DFT results

Formula	Space group	Case	Theory	Remark	Result	lab value
K2Ca2PAs	P4mm	-	DD-r2SCANH	-	theoretical largest Eg near the Fermi energy 2.930 eV; theoretical ε(lowest unoccupied) − ε(highest occupied) 2.930 eV	-
Y3AsS2	Immm, orthorhombic	(100) slab, film 3.9 angstroms in thickness	rev-vdW-DF2	doubtful: it includes the strain energy of another functional's geometry	surface energy γ 1.30 J/m^2	-
HfTi5In6	Immm, orthorhombic	neutral vacant indium site (next to 1 Hf, 4 In and 7 Ti), 36 atoms per supercell	BEEF-vdW	-	density of states within about 0.4 eV of the Fermi energy 0.942 states/eV per atom	-
orthorhombic calcium metagermanate perovskite	-	selenium at the oxygen position (4-fold site), substitution level 1/24	r2SCAN+D3(BJ)-ATM	-	substitution energy 6.41 eV	-
Zr6NO	R-3, rhombohedral	sulfur at the nitrogen position, substitution level 1/4	SevenNet-0 (machine-learned potential)	-	substitution energy 0.96 eV	-
Ba3ZrTi2O9	Amm2, orthorhombic	neutral zirconium interstitial, pure-element reservoirs, 30-atom supercell	SevenNet-0 (machine-learned potential)	-	formation energy 5.66 eV	-
baddeleyite-type titanium dioxide	-	tin at the titanium position, substitution level 1/8	HSE06	-	theoretical largest Eg near the Fermi energy 4.045 eV; theoretical ε(lowest unoccupied) − ε(highest occupied) 4.045 eV	undoped TiO2 (phase not stated): band gap 3.0 eV (bulk)
Au2SiTe4	-	thin film exposing the (101) face, ≈10-Å-thick layer with the outermost Te substituted by Se, indices in the ordered crystal's lattice basis	HSE06	-	theoretical energy gap 0.00 eV	-